Simulation summary

We ran PW6B95-D3(BJ)//ωB97X-D3(BJ) on the gas-phase abstraction Rh(cod)Cp + Br → Rh(cyclo[CH2CH2CHCHCH2CHCHCH])Cp + HBr (cod: 1,5-cyclooctadiene) (remark: the same calculation in ωB97M-V missed its lab check on transition metals' reaction enthalpies) and found that its reaction enthalpy at 298 K is -1.7 kJ/mol. When the recoil ejection of HF from the surface of 4.9 nm⁻² single-silanol α-cristobalite SiO2(101) modified by 3.7 nm⁻² HF (kick along the outward normal to the group HF as a whole, which has no covalent bonds to the surface and whose F lies 0.45 Å below the highest atom, 1.63 nm² cell at 0 K, one trajectory after a recoil of 1.359 eV, the departing fragment being the kicked atoms with any ligands that hung on them, less any that have broken away) is calculated with r²SCAN molecular dynamics (remark: may be off, as the trajectory didn't conserve energy well), the kinetic energy of the departing fragment along the normal (at 130.3 fs) is 0.24 eV, the kinetic energy of the departing fragment along the normal (at 164.8 fs) is 0.21 eV, the kinetic energy of the departing fragment along the normal (at 205.3 fs) is 0.10 eV and the kinetic energy of the departing fragment along the normal (at 328.3 fs) is 0.01 eV. We ran RPBE//rev-vdW-DF2 on CH3CH2OH* → CH2CH2OH* + H* on Ru(0001) precovered with 5.9 Cl/nm² (surface cell area 1.02 nm²) (remark: not checked against measurements) and found that its reaction energy (each species adsorbed separately) is 0.75 eV. When substitutional C on an O site with added H near the amorphous HfO2/amorphous InGaZnO4 interface (1.0 angstroms inside the InGaZnO4 (amorphous) from interface 2) is calculated with DFT (r2SCAN) (remark: one site in one model; includes a wider rearrangement of the stack; the passivant doesn't stay bonded at the defect; an unsure charge correction; not checked against measurements), the passivation reaction energy (negative if exothermic) exchanging atoms with H2 molecules (Fermi level at mid-gap of amorphous InGaZnO4) is -1.04 eV. When a Si dangling bond (backed by three Si) with added F near the interface of HfO2/SiO2 on Si(001) (model 2) (0.8 Å into the Si from interface 1, the upper (001) face of Si against SiO2) is calculated with DFT (r2SCAN) (remark: one site in one model; the site was built around H, so may be tight; a lower structure may be missing; not checked against measurements), the passivation reaction energy (negative if exothermic) exchanging atoms with F2 molecules (Fermi level at mid-gap of Si) is -4.96 eV and the passivation reaction energy (negative if exothermic) from HF, releasing 1/2 H2 (Fermi level at mid-gap of Si) is -2.15 eV. We ran rev-vdW-DF2 on AlH(CH3) on the Al-terminated RuAl(100) surface with a precoverage of 3.1 Cp per nm² (surface cell area 1.61 nm²) (remark: this method missed its lab check on clean surfaces) and found that its formation energy (against Al(s) and CH4(g)) is 0.24 eV. When a Ga atom (bonded to 5 O; 3.49 Å from the defect) at an O vacancy holding two H (charge +2; as one H on metal and a hydroxyl; the missing O was bonded to 2 Ga and 1 Zn; nearest metals Ga at 1.5 Å, Zn at 2.4 Å, Ga at 2.5 Å, Zn at 3.1 Å and Zn at 3.3 Å) in a-GaZnO (Ga:Zn = 1:1) is calculated with HSE06 on r²SCAN geometries (remark: such values missed their lab check; a learned potential made the glass), the quadrupole coupling C_Q of ⁷¹Ga is 8.2 MHz. We ran binary-encounter-Bethe (BEB) theory on G0W0 levels//ωB97X-D3(BJ) on gaseous ClCO (name: chloroformyl radical) (remark: not checked against measurements) and found that its electron-impact ionization rate coefficient (Maxwellian electrons, kT = 2 eV) is 8e-17 m³/s, its electron-impact ionization rate coefficient (Maxwellian electrons, kT = 3 eV) is 8e-16 m³/s, its electron-impact ionization rate coefficient (Maxwellian electrons, kT = 5 eV) is 6.2e-15 m³/s and its electron-impact ionization rate coefficient (Maxwellian electrons, kT = 10 eV) is 3.7e-14 m³/s. We ran harmonic transition-state theory on optB88-vdW//rev-vdW-DF2 on splitting of (CH3)3CNH2* into CH3C(CH3)CH3* + NH2* on the mixed hafnium/nitrogen-terminated HfN(100) surface (remark: the same calculation in rev-vdW-DF2 missed its lab check on barriers) and found that its log10 of the forward rate constant in s⁻¹ (200 °C) is 1.9, its log10 of the forward rate constant in s⁻¹ (300 °C) is 3.9, its log10 of the forward rate constant in s⁻¹ (400 °C) is 5.4, its log10 of the backward rate constant in s⁻¹ (300 °C, per site at unit coverages) is -5.1 and its log10 of the reaction probability per collision from the gas (300 °C) is -1.3. When the recoil ejection of Si from the surface of (10-10) surface of β-phase Si3N4, originally clean, then O-substituted (2 N replaced by 3 O, 3.0 per nm²) (kick along the outward normal to Si, 1 Si-N and 3 Si-O bonds to the surface, 1.04 Å below the highest atom, 1.32 nm² cell at 0 K, one trajectory at 22.08 eV recoil) is calculated with r²SCAN molecular dynamics, the gain in potential energy (at 42.68 fs) is 15.71 eV, the gain in potential energy (at 54.22 fs) is 16.25 eV, the gain in potential energy (at 67.65 fs) is 16.32 eV and the gain in potential energy (at 82.33 fs) is 16.39 eV. When interstitial H in amorphous In-Y-O with an In/Y atomic ratio of 5/1 (q = +1, hydroxyl site: O coordinated by In (2.12 Å), In (2.28 Å), In (2.28 Å), next O 2.09 Å away from H) is calculated with DFT (r2SCAN) (remark: a learned potential made the glass; this method's wavenumbers just missed their lab check), the harmonic O-H stretch wavenumber is 3444 cm-1, the O-H bond length is 0.981 Å and the Bader charge of H is 0.59 e. We ran HSE06 on r²SCAN geometries on an extra Ag atom in amorphous SiOCN with 11% H (mean over cells' lowest sites) (remark: not checked against measurements; the glass is a bond-switching model) and found that its transition level above valence band (+1/-1) is 3.21 eV. We ran r²SCAN on r²SCAN+rVV10 geometries on intact adsorbed XeF2 on hydroxylated anatase TiO2(001), with 4.7 terminal OH per nm² (coverage 0.78 per nm²) (remark: the real surface's full reconstruction is left out; at best metastable, as a reacted form is lower) and found that its shift of the vacuum level by the adsorbate (relative to the adsorbate-free surface) is -0.25 eV. We ran HSE06 on r²SCAN geometries on a Zn atom (neighbours O at 1.98, 2.16, 2.17, 2.25 and 2.37 Å; H at 1.74 Å; nearest metal Zn at 2.48 Å; 1.74 Å from the defect) at an O vacancy holding one H (charge +1; as H on metal; the missing O was bonded to 1 In, 1 Ga and 2 Zn; nearest metals Zn at 1.8 Å, Zn at 1.9 Å, In at 2.2 Å, Ga at 2.3 Å and Zn at 3.4 Å) in a-InGaZnO (In:Ga:Zn = 2:1:3) (remark: such values missed their lab check; a learned potential made the glass; the sign means little, as η is near 1) and found that its quadrupole coupling C_Q of ⁶⁷Zn is 9.6 MHz and its field-gradient asymmetry η is 0.98. We ran ωB97M-V//ωB97X-D3(BJ) on gaseous MnCp(CO)2(PF3)⁻ (anion of: dicarbonyl(cyclopentadienyl)(trifluorophosphine)manganese) and found that its ground-state spin multiplicity is 2. When vacancy-mediated yttrium diffusion in copper dialuminide [I4/mcm] (on the Al sublattice, in a pair with one Al vacancy) is calculated with DFT (r2SCAN) (remark: not checked against measurements; an upper bound; activation energies built on it missed their lab check), the migration barrier (within the (110) plane) is 2.17 eV, the upper bound on the migration barrier (in all three dimensions) is 2.62 eV and the top of the highest hop in which the guest moves (above the lowest guest-vacancy pair) is 1.88 eV. We ran r²SCAN-D4//ωB97X-D3(BJ) on the gas-phase dissociative ionization e⁻ + SnCl3(NMe2) → SnCl3 + NMe2⁺ (rearranged) + 2 e⁻ (remark: not checked against measurements) and found that its thermochemical threshold energy at 0 K is 8.17 eV. We ran LC-ωPBE-D3(BJ)/SMD//B3LYP-D4 on the aqueous oxidation of the Si-H bond of Si(OSiH3)2(SiH3)-H (a cluster model of silicon's native oxide) by ClO⁻ (3 further explicit waters, etchant at 1 mol/L, multistep oxidation) (remark: this method missed its lab check; only the oxidant's O transfer was searched, and its Cl transfer may be much faster) and found that its Gibbs energy barrier at 25 °C (largest rise from the reactants or any minimum reached first) is 86.8 kJ/mol and its log10 of the Eyring rate per bond in s⁻¹ (25 °C, 1 mol/L of etchant) is -2.4. When the complex formed by gold at a substitutional site and selenium at a substitutional site (Au_Si–Se_Si) in diamond cubic silicon (charge +2, spin 1/2, about Cs symmetry, nucleus: Si with 3 Si at 2.32 to 2.35 Å and 1 Au at 2.41 Å, with the most spin) is calculated with PBEsol on HSE06 geometries (remark: the isotropic part lacks core polarization), the isotropic ²⁹Si hyperfine coupling a is -46.6 MHz and the axial ²⁹Si hyperfine coupling b (A∥ = a + 2b) is -21.8 MHz. When the complex formed by a gallium atom occupying a silicon lattice site and an oxygen atom occupying a carbon lattice site (Ga_Si–O_C) in 4H-silicon carbide (lowest-energy configuration for each charge state) is calculated with hybrid DFT (HSE06) (remark: not checked against measurements), the relaxation volume (charge -1, Fermi level at the valence band top) is 6.8 Å³, the relaxation volume (charge -1, Fermi level at the conduction band bottom) is 6.4 Å³, the slope of the formation energy with tensile biaxial strain in the (001) plane (charge -1, Fermi level at the valence band top) is -112 meV/%, the slope of the formation energy with tensile strain under uniaxial stress along [100] (charge -1, Fermi level at the valence band top, minimum over orientations) is -139 meV/% and the slope of the formation energy with tensile strain under uniaxial stress along [100] (charge -1, Fermi level at the valence band top, maximum over orientations) is 47 meV/%. When a single Co adatom at a close-packed step of Pd(100) is calculated with r²SCAN+rVV10 (remark: the slab's magnetism may be an artefact), the energy at the step's foot relative to the terrace is -0.342 eV. We ran transition-state theory with Eckart tunneling on PW6B95-D3(BJ)//ωB97X-D3(BJ) on the gas-phase reaction TaBr3F2 + HF → TaBr2F3 + HBr (remark: the same calculation in ωB97M-V missed its lab check on rates) and found that its log10 of the rate constant in cm³ molecule⁻¹ s⁻¹ (100 °C, high-pressure limit) is -13.2, its log10 of the rate constant in cm³ molecule⁻¹ s⁻¹ (200 °C, high-pressure limit) is -13.1, its log10 of the rate constant in cm³ molecule⁻¹ s⁻¹ (300 °C, high-pressure limit) is -13.0 and its log10 of the rate constant in cm³ molecule⁻¹ s⁻¹ (400 °C, high-pressure limit) is -13.0. When an O atom (in C7H12NOZr; bonded to H and Zr) of the adsorbed product of the step O-Zr(C5H5)(NMe2)2* + H2O → O-Zr(C5H5)(NMe2)(OH)* + HNMe2 (earlier: ZrCp(NMe2)3 binds at O-H and loses NMe2 as HNMe2) on amorphous InGaZnO4 surface with OH at an areal density of 6.9 nm⁻² (adsorbed at a surface density of 0.86 × 10¹⁴ per cm²) is calculated with PBEsol ΔSCF on r²SCAN+rVV10 geometries (remark: its lab check passed, but had no case like this; one small patch, and a learned potential made the glass; the surface is metastable, as it has a lower form; the product may have lower forms), the core-level O 1s binding energy (from the vacuum level of the adsorbate-free surface, calibrated to one measured line) is 535.71 eV and the core-level O 1s binding-energy shift (relative to the substrate's own line) is 1.07 eV. We ran DFT (r2SCAN) on a regular In atom (as a self-trapping site) near the interface of amorphous HfO2 on amorphous In3GaZn2O8 (6.2 Å into the amorphous In3GaZn2O8 from interface 2, at a site bonded to 4 O, Fermi level at the VBM of amorphous In3GaZn2O8) (remark: one site in one model; not checked against measurements) and found that its formation energy from the neutral site as built (charge 0) is 0.00 eV. We ran r²SCAN with HSE06 band edges + a polaron self-interaction correction on a silver atom occupying a gallium lattice site (Ag_Ga) in zinc-blende gallium phosphide (using elemental reference phases for the atomic chemical potentials) (remark: not checked against measurements) and found that its formation energy with Fermi level in mid gap is 2.41 eV and its most stable charge with Fermi level in mid gap is -1 e. We ran LAK on r²SCAN geometries on an O atom (bonded to 2 In and 1 Ga; to 2 In and 2 Ga without the defect; 2.88 Å from the defect) at interstitial H (charge -1; as a hydroxyl; nearest metals Ga at 2.4 Å, Ga at 2.5 Å, Ga at 2.5 Å, In at 2.9 Å and Ga at 3.2 Å) in a-InGaO (In:Ga = 1:2) (remark: such values missed their lab check; a learned potential made the glass; metals trap two of the electrons, and in HSE06 such forms are almost never as stable as charge +1; the sign means little, as η is near 1) and found that its quadrupole coupling C_Q of ¹⁷O is -3.82 MHz. When a Ge dangling bond (backed by three Ge) with added F (charge 0; 0.1 Å into the amorphous Al2O3 from the interface; nearest its centre are F at 1.0 Å, Ge at 1.0 Å and O at 2.0 Å) in a stack of Al2O3 film on the Ge(001) substrate is calculated with PBEsol on HSE06 geometries (remark: atoms' shifts narrowly missed their lab check; one small model of the interface; includes a wider rearrangement of the stack), the initial-state Al 2p binding-energy shift caused by the defect (one atom 3.2 Å from the defect's centre) is 0.64 eV, the initial-state O 1s binding-energy shift caused by the defect (one atom 3.2 Å from the defect's centre) is -0.02 eV, the initial-state O 1s binding-energy shift caused by the defect (one atom 3.5 Å from the defect's centre, the lower in value of 2 sorts there) is -0.74 eV, the initial-state O 1s binding-energy shift caused by the defect (one atom 3.5 Å from the defect's centre, the higher in value of 2 sorts there) is -0.42 eV, the initial-state Al 2p binding-energy shift caused by the defect (one atom 3.6 Å from the defect's centre) is 0.58 eV and the initial-state Ge 2p binding-energy shift caused by the defect (one atom 3.7 Å from the defect's centre) is -0.17 eV. When the band of the rock of CH3 bonded to Si (mixed with the antisymmetric Si-C stretch of CH3 bonded to Si; the 3rd highest in wavenumber of 3 such; 2 modes per cell) at the reacting site after the step SiMe3(NMe2) → SiMe3* + NMe2* on bare Ag(111) (1.2 nm² cell) is calculated with DFT-PBEsol (remark: such values missed their lab check in r2SCAN+rVV10; the product may have lower forms), the harmonic wavenumber (intensity-weighted mean) is 651 cm-1. We ran hybrid DFT (HSE06) on the complex formed by a titanium atom occupying a magnesium lattice site and an oxygen vacancy (Ti_Mg–V_O) in rock-salt magnesium oxide (charge 0, spin 1, about C4v symmetry, nucleus: O with 5 Mg at 2.08 to 2.10 Å and 1 Ti at 2.27 Å, 2.27 Å from the atom with the most spin) and found that its isotropic ¹⁷O hyperfine coupling a is 0.37 MHz, its axial ¹⁷O hyperfine coupling b (A∥ = a + 2b) is 0.75 MHz, its quadrupole coupling eQVzz/h of ¹⁷O is -0.39 MHz, its field-gradient asymmetry η is 0.00, its net spin on the atom (in its Voronoi cell) is 0.032 electrons and its net p spin on the atom (in its PAW sphere) is 0.006 electrons. We ran DFT (r2SCAN) on aluminum arsenide [F-43m] (pure shear stress on the (110) plane in the [1-10] direction) and found that its strain energy (at 42% shear strain) is 322.8 meV/atom, its strain energy (at 45.5% shear strain) is 370.8 meV/atom, its strain energy (at 49% shear strain) is 420.2 meV/atom and its strain energy (at 52.5% shear strain) is 471.7 meV/atom. We ran PBEsol on HSE06 geometries on Li on Ga's site next to S on N's site in wurtzite GaN [P63mc] (charge +1, spin 1, about Cs symmetry, nucleus: N with 4 Ga at 1.94 to 1.96 Å, 3.0 Å from the atom with the most spin, mean of 2 alike) and found that its isotropic ¹⁴N hyperfine coupling a is 0.98 MHz, its axial ¹⁴N hyperfine coupling b (A∥ = a + 2b) is 1.32 MHz, its quadrupole coupling eQVzz/h of ¹⁴N is 0.22 MHz and its net spin on the atom (in its Voronoi cell) is 0.052 electrons. When adsorbed SiH4 → adsorbed SiH3 + adsorbed H on Co/Si-terminated CoSi(100) bearing 2.6 acac ligands per nm² (1.56 nm² cell, acac: acetylacetonate) is calculated with RPBE//rev-vdW-DF2 (remark: not checked against measurements), the reaction energy (each species adsorbed separately) is 0.51 eV.